Task: estimate the ωB97X-D3(BJ) result for gaseous TaCl3(OMe)⁻ (singlet, anion of: trichloro(methoxo)tantalum).
Answer: largest Cl-Ta-O angle 175 degrees

Q: What does RPBE//r2SCAN+rVV10 give for TiN(100), initially unterminated, after 1.4 N/nm² were exchanged for 3 Cl each (0.71 nm² surface cell)?
A: The work function is 4.96 eV and the change in work function from the unmodified surface is 2.32 eV.

Task: estimate the rev-vdW-DF2 on r2SCAN+rVV10 geometries result for the reaction Si-CH3 + H2O → Si-OH + CH4 of one molecule with one Si-CH3 bond in a-SiC:H with 42 at.% H (modeled as Si<sub>40</sub>C<sub>44</sub>H<sub>60</sub>) (single typical site: bond length 1.88 Å, Si under attack with 1 H and 3 C neighbors, departing C with 3 H and 1 Si neighbors at 109°, 111° and 115° to the bond) (remark: barely checked against measurements; the glass is a bond-switching model; probably about 0.2 eV too low, to judge by coupled cluster on molecules).
Answer: transition-state energy (relative to the free gas and the empty glass) 2.37 eV and activation barrier (from the molecule's lowest state beside the bond) 2.24 eV

Task: estimate the PBE0-D3(BJ)/SMD//B3LYP-D4 result for the aqueous cleavage of the Hf-O bond of HfF3-OSi(OH)3 (a cluster model of a silicate of Hf) by HF (3 further explicit waters, etchant at 1 mol/L, a path on which the metal first binds the new group) (remark: this method missed its lab check; includes the metal's uptake of water; the metal may hold too few waters; forms with a further bridge, which can be much lower, were left out).
Answer: Gibbs energy of the reactant complex relative to the separated reactants (25 °C) -65.6 kJ/mol, Gibbs energy of the first transition state relative to the separated reactants (Hf-F forms, 25 °C) -22.7 kJ/mol, Gibbs energy of the first intermediate relative to the separated reactants (with the bond whole and a new group other than water on the metal, 25 °C) -32.2 kJ/mol, Gibbs energy of the second intermediate relative to the separated reactants (with the bond whole and a new group other than water on the metal, 25 °C) -68.1 kJ/mol, Gibbs energy of the third intermediate relative to the separated reactants (with the bond whole and a new group other than water on the metal, 25 °C) -76.8 kJ/mol and Gibbs energy of the fourth transition state relative to the separated reactants (Hf-O breaks, 25 °C) -48.7 kJ/mol

Task: estimate the harmonic transition-state theory on r2SCAN+rVV10//rev-vdW-DF2 result for the breakdown of surface-bound C<sub>2</sub>H<sub>5</sub> to adsorbed CH<sub>3</sub> and CH<sub>2</sub> fragments on (010)-oriented ScSi (Sc/Si surface termination, unit cell edges c < a < b) (remark: the same calculation in rev-vdW-DF2 missed its lab check on barriers; the program warned about an electronic state).
Answer: log10 of the backward rate constant in s⁻¹ (300 °C, per site at unit coverages) -1.3

Task: estimate the ωB97M-V//ωB97X-D3(BJ) result for the Fe(CO)<sub>2</sub>⁻ + I dissociation channel of isolated FeI(CO)<sub>2</sub>⁻ (remark: not checked against measurements; unsure, as CCSD(T) disagrees; spin-contaminated; a ground state's spin is unsure).
Answer: dissociation energy at 0 K 4.10 eV

Q: What does PBEsol (partly with r2SCAN force constants) + T-matrix and Boltzmann transport give for a B<sub>Al</sub> center in cubic AlP (BTE-RTA at 300 K, neutral defect density of 1e20 cm^-3) (remark: the same calculation in r2SCAN missed its lab check)?
A: The phonon frequency (below which 50% of the heat is carried) is 2.2 THz and the phonon mean free path (below which 50% of the heat is carried) is 390 nm.

Task: estimate the LAK result for LaNi (Cmcm) (r2SCAN structure, axes a < c < b).
Answer: ballistic conductance per area (across the (111) plane) 0.705 ×10¹⁵ S/m²

Task: estimate the harmonic transition-state theory on rev-vdW-DF2 result for the reaction CH3CH2OH* → CH3CH2O* + H* on Mo(110) precovered with 5.3 Br per nm² (1.12 nm² cell) (remark: this method missed its lab check on clean surfaces' barriers; the layer rearranges into a higher form than its reference, and a lower one may exist; any barrier to entering the layer is left out).
Answer: log10 of the reaction probability per collision from the gas (300 °C, if the layer doesn't block it) -0.8

Q: What does ωB97M-V//ωB97X-D3(BJ) give for the gas-phase addition MoO2(acac)2 + H2 → MoH(O)(acac)2(OH) (acac: acetylacetonate) (remark: not checked against measurements)?
A: The reaction enthalpy at 298 K is 73.0 kJ/mol, the Gibbs energy of reaction at 100 °C and 1 bar is 117.0 kJ/mol, the Gibbs energy of reaction at 200 °C and 1 bar is 129.2 kJ/mol, the Gibbs energy of reaction at 300 °C and 1 bar is 141.7 kJ/mol and the Gibbs energy of reaction at 400 °C and 1 bar is 154.2 kJ/mol.

Q: What does ωB97X-D3(BJ) give for the gas-phase ligand exchange In(CH3)3 + AlCl3 → In(CH3)2Cl + Al(CH3)Cl2?
A: The In-Cl distance (new bond in the first product) is 2.36 Å, the In-Cl Mayer bond order (new bond in the first product) is 0.92, the Hirshfeld charge on the In in the first product is 0.62 e, the Al-C distance (new bond in the second product) is 1.93 Å, the Al-C Mayer bond order (new bond in the second product) is 1.13 and the Hirshfeld charge on the Al in the second product is 0.56 e.

Q: What does transition-state theory on optB88-vdW//r2SCAN+rVV10 (no better than guessing on published processes) give for the initial uptake of MoCl5 after the inhibitor aniline (100 Pa; a layer with a one-molecule gap in each cell wherever it stays) on bare Mo(110) vs. AlN(0001) with every outermost Al atom capped, NH<sub>2</sub>:NH<sub>3</sub> = 3:1 (precursor partial pressure 10 Pa) (remark: r2SCAN+rVV10 missed its lab check on sticking probabilities; first steps on ideal surfaces, not a film's selectivity; this approach missed its lab check on selectivity; uptake on AlN may be too low; uptake on Mo(110) may be too high)?
A: The log10 of the uptake rate on Mo(110) over that on AlN (250 °C) is 2.9, the log10 of the uptake rate on Mo(110) over that on AlN (400 °C) is 3.4 and the log10 of the uptake rate on Mo(110) over that on AlN (550 °C) is 3.6.

Task: estimate the r2SCAN-D4/SMD//B3LYP-D4 result for Si-Ge bond breaking by HF(aq) in SiGe modeled as a SiH<sub>2</sub>(OH)-Ge(GeH<sub>3</sub>)<sub>3</sub> cluster (associative attack at 1 molar etchant, with 3 more water molecules included explicitly) (remark: this method missed its lab check; the change with temperature is unreliable; ωB97M-V's barriers for Ge and SiGe are far above those from measured etch rates).
Answer: log10 of the Eyring rate per bond in s⁻¹ (80 °C, 1 mol/L of etchant) 3.9

Task: estimate the r²SCAN result for an O atom (bonded to 2 In, 1 Ga and 1 Zn at 1.98 to 2.29 Å) in amorphous phase of In-Ga-Zn-O with 5:1:3 cation stoichiometry (pristine, quenched model 3) (remark: such values missed their lab check; a learned potential made the glass).
Answer: quadrupole coupling C_Q of ¹⁷O 2.59 MHz and field-gradient asymmetry η 0.41

Task: estimate the PBEsol on r2SCAN geometries result for In on Rh's site at the top of the slip by 1/6[11-2] on (111) in Rh (Fm-3m) (remark: not checked against measurements).
Answer: segregation energy (on the site nearest the fault plane, negative if bound) -0.200 eV

Q: What does r2SCAN+rVV10 give for a freestanding Hf<sub>0.5</sub>Zr<sub>0.5</sub>O<sub>2</sub> membrane with (-111) faces and 8 cation layers, derived from the monoclinic P21/c polymorph (Hf/Zr/Hf/Zr plane sequence, bare faces) (remark: this method missed its lab check)?
A: The change from the bulk in the spacing between cation layers 7 and 8 (counted from the face with the higher vacuum level) is 0.6 %.

Task: estimate the r2SCAN+rVV10 result for the reaction O-AlMe2* + O3 → O-AlMe(OOOMe)* (oxidant's insertion; following O-H* + AlMe3 → O-AlMe2* + CH4; the grafted Al is bonded to one O and one OH of the surface) on α-phase Al<sub>2</sub>O<sub>3</sub>(0001) surface after hydroxylation, with an areal density of bridging OH of 15.3 nm⁻² (1.37 nm² surface cell) (remark: not checked against measurements; a barrierless path may exist; a lower path may exist; a spin crossing wasn't calculated; its electronic state is in doubt; one determinant describes ozone poorly).
Answer: transition-state energy (relative to the separated reactants) -1.36 eV and reverse barrier 2.18 eV

Task: estimate the scalar-relativistic r2SCAN result for the isolated neutral Be–Ir diatomic system (lowest of the calculated electronic states).
Answer: highest occupied orbital energy (0.15 Å apart) -3.07 eV, highest occupied orbital energy (0.2 Å apart) -3.11 eV, highest occupied orbital energy (0.25 Å apart) -3.13 eV, highest occupied orbital energy (0.3 Å apart) -3.18 eV, highest occupied orbital energy (0.35 Å apart) -3.27 eV and highest occupied orbital energy (0.4 Å apart) -3.39 eV

Q: What does ωB97M-V//ωB97X-D3(BJ) give for the dissociative (e,2e) reaction of gas-phase ZrOCl leading to neutral ZrO and the Cl⁺ ion (remark: not checked against measurements; a ground state's spin is unsure; spin-contaminated)?
A: The thermochemical threshold energy at 0 K is 17.80 eV.

Task: estimate the TASK result for a regular Si-Si bond with added F near the interface of nitrided SiO2 on Si(001) (d<sub>int</sub> = 1.2 Å (in Si, from interface #1)) (remark: one site in one model; a metastable level in HSE06; the defect moves or rebonds away from this site; the same calculation in HSE06 missed its lab check).
Answer: transition level above valence band of Si (+1/0) 0.59 eV and transition level above valence band of Si (0/-1) 0.59 eV

Q: What does ωB97M(2)//PBE0-D3(BJ) give for the gas-phase reaction Ru(hfac)2(CO)2 → Ru(hfac)2(CO) + CO (hfac: hexafluoroacetylacetonate) (remark: the same calculation in ωB97M-V missed its lab check)?
A: The reaction enthalpy at 298 K is 180.4 kJ/mol.

Q: What does r2SCAN + a Boltzmann size-effect model give for CsCl-type RhMg ((111) single crystal, transport along [10-1], fully diffuse surface scattering (p = 0)) (remark: not checked against measurements; its bulk resistivity comes from a calculation that missed its lab check)?
A: The thin-film resistivity at 295 K (5 nm thick) is 12.5 μΩ cm, the thin-film resistivity at 295 K (10 nm thick) is 8.53 μΩ cm and the thin-film resistivity at 295 K (20 nm thick) is 6.34 μΩ cm.

Q: What does scalar-relativistic CCSD(T) give for the isolated neutral V–Cr diatomic system (state: lowest found, energy reference: free atoms) (remark: not checked against measurements)?
A: The interaction energy (1.2 Å apart) is 12.49 eV and the interaction energy (1.8 Å apart) is -1.016 eV.

Task: estimate the r2SCAN+rVV10 result for the reaction Nb-O + H2O → Nb-OH + H-O of one molecule with one Nb-O bond in amorphous-phase Nb<sub>2</sub>O<sub>5</sub> (pristine network before the molecule arrives, at one representative 2.05 Å bond from the attacked Nb in its NbO7 unit to the leaving O, which bridges 2 Nb at 110°) (remark: a learned potential made the glass).
Answer: Bader charge of the attacked Nb 2.85 e and Bader charge of the leaving O -1.05 e